DFT results

At the DFT-HSE06 level, Cd substituting for Ga in a sheet of GaSF (1 in 12) shows an ionization potential of 9.04 eV. At the OFR2 level, a neutral Sb vacancy (V_Sb) (site 2 of 4) in ordered InAs0.2Sb0.8 (space group No. 8) (30 atoms per supercell, pure elements as reference) (remark: doubtful: it includes the strain energy of another functional's geometry) shows an E_form of 2.52 eV. According to vdW-DF3-opt1, Ca2Pd6Si (space group R-3m) has a density of electronic states g(E) within roughly 0.4 eV on either side of the Fermi level of 0.237 states/eV per atom. At the HSEsol level, Sr5Tl3 (space group Fmmm) shows a density of electronic states g(E) within roughly 0.4 eV on either side of the Fermi level of 0.862 states/eV per atom. At the DFT-r2SCAN level, Ti2GaCuO6 (space group No. 146) shows a unit-cell parameter a of 5.071 angstrom and a c-axis length of 13.71 angstrom. At the vdW-DF2 level, purple plague (AuAl2) (space group Fm-3m) shows a density of electronic states g(E) within roughly 0.4 eV on either side of the Fermi level of 0.294 states/eV per atom. According to HISS, the Zn13Ni(100) surface (space group No. 12) (film thickness 10.4 Å) has a density of electronic states g(E) within roughly 0.2 eV on either side of the Fermi level of 0.217 states/eV per atom. According to DFT-PBEsol, K2SCl4Br2 (space group No. 87) has an E_form of -1.05 eV atom⁻¹. At the r2SCAN+rVV10 level, the (100) surface of CoTeO3 (space group Pnma) (12.0 Å film) (remark: not the ground state) shows an EA of 4.74 eV. At the BEEF-vdW level, the SnNi2BaSb(100) surface (space group No. 129) (film thickness 9.0 Å) shows a work function φ of 3.86 eV. According to r2SCAN+rVV10, La substituting for W in hexagonal WC (space group P-6m2) (1 in 18) (remark: doubtful: the average over energy may be far from the value at the Fermi level itself, and can even change the other way) has a density of electronic states g(E) within roughly 0.4 eV on either side of the Fermi level of 0.284 states/eV per atom. According to DFT-PBEsol, Zr substituting for Ni in Ni (space group Fm-3m) (1 in 27) has a density of electronic states g(E) within roughly 0.4 eV on either side of the Fermi level of 1.480 states/eV per atom, a spin polarization around the Fermi energy of -54.11 %, a total magnetization of the cell of 12.65 Bohr magnetons and a largest local spin magnetic moment μ_spin of 0.604 Bohr magnetons. According to DFT-r2SCAN, Al substituting for Zn in VMnRuZn (space group F-43m) (1 in 8) (remark: doubtful) has a unit-cell parameter a of 5.975 angstrom, a ⟨dNN⟩ (dopant site, 8-fold coordination) of 2.576 angstrom and a change in average atomic volume of -0.067 %. According to DFT-r2SCAN, NbMoS2Se2 (space group C2/m) (remark: doubtful: it includes the strain energy of another functional's geometry) has an E_form of -0.98 eV atom⁻¹. At the DFT-r2SCAN level, Fe on the Ni site (Fe_Ni) in NiVP (space group No. 189) (1 out of 9) (remark: doubtful: the average over energy may be far from the value at the Fermi level itself, and can even change the other way) shows a density of electronic states g(E) within roughly 0.4 eV on either side of the Fermi level of 0.870 states/eV per atom. At the DFT-HSE06 level, the TiSi(010) surface (space group No. 63) (film thickness 4.7 Å) shows a work function φ of 3.56 eV. According to DFT-HSE06, Ir3Ru2NiBa3Sb2As4 (space group No. 1) has a density of electronic states g(E) within roughly 0.4 eV on either side of the Fermi level of 0.444 states/eV per atom. At the PET-OMat-S (machine-learned potential) level, the SnNi2U(110) surface (space group No. 225) (film thickness 9.0 Å) shows a specific surface energy of 1.20 J/m^2. At the DFT-PBEsol level, Ti4Pb2O9ClF (space group No. 8) (remark: doubtful) shows a direction-averaged hole mass mh (harmonic mean) of 3.636 m₀. According to DFT-HSE06, the Rh2Ir7(11-20) surface (space group No. 162) (film thickness 4.7 Å) has a calculated band gap of 0.00 eV. At the DFT-r2SCAN level, Ga2SbS4 (space group No. 87) shows a density of electronic states g(E) within roughly 0.2 eV on either side of the Fermi level of 0.647 states/eV per atom. At the vdW-DF-cx level, the Cu3SrSi2(10-10) surface (space group No. 194) (film thickness 10.4 Å) shows a work function φ of 3.69 eV. At the MS-PBEl level, ordered In0.8Ga0.2P0.4As0.6 (space group No. 5) shows a calculated direct band gap of 0.402 eV. According to DFT (LDA), neutral antisite Au on the Ag sublattice (Au_Ag) in Ag2Au9Mn (space group No. 123) (24 atoms per supercell, pure elements as reference) (remark: not the ground state; doubtful: it includes the strain energy of another functional's geometry) has an E_form of 0.12 eV. At the DFT-HSE06 level, a neutral Ga vacancy (V_Ga) (3-fold site) in SnGa5Sr3Ba2 (space group No. 187) (simulation box of 33 atoms) shows a density of electronic states g(E) within roughly 0.4 eV on either side of the Fermi level of 0.221 states/eV per atom. At the DFT-HSE06 level, neutral antisite Ca on the Ba sublattice (Ca_Ba) (site 2 of 2) in ordered Ba0.75Ca0.25F2 (space group No. 139) (simulation box of 24 atoms) shows a calculated maximum gap around the Fermi energy of 8.331 eV and a calculated energy separation between the highest filled and lowest empty states of 8.331 eV. According to DFT (LDA), LaAgOSe (space group P4/nmm) has a C13 of 61.06 GPa, a C33 of 94.72 GPa, a C44 of 39.52 GPa, a VRH Poisson's ratio of 0.292, a polycrystalline longitudinal sound velocity of 4.313 km s⁻¹ and a transverse sound velocity vt of the polycrystalline aggregate of 2.337 km s⁻¹. At the BEEF-vdW level, the AgNiPt4(110) surface (space group No. 123) (film thickness 3.9 Å) shows a density of electronic states g(E) within roughly 0.2 eV on either side of the Fermi level of 1.471 states/eV per atom, a spin polarization around the Fermi energy of -21.68 % and a largest local spin magnetic moment μ_spin of 0.768 Bohr magnetons. At the EAM (force field) level, Cu2Au3Pd3 (space group No. 71) shows a lowest zone-center optical phonon frequency (negative if imaginary) of 74.76 1/cm. According to HSE06+D3(BJ), a neutral Te-on-Ti antisite in Ti3VTe8 (space group R-3m) (24-atom cell) has a total magnetization of the cell of 3.776 Bohr magnetons and a largest local spin magnetic moment μ_spin of 2.082 Bohr magnetons. At the DFT-r2SCAN level, Sb on the Hg site (Sb_Hg) in HgTe (space group No. 216) (with 12.5% antimony) shows a power reflection coefficient at 589 nm of 35.07 %, a refractive index at 589 nm of 3.310, an optical extinction coefficient at a wavelength of 589 nm of 1.347, a refractive index at 193 nm of 1.352 and an optical extinction coefficient at a wavelength of 193 nm of 2.015. At the v2-sregTM level, ZrHf5N5 (space group No. 12) shows a density of electronic states g(E) within roughly 0.4 eV on either side of the Fermi level of 0.362 states/eV per atom.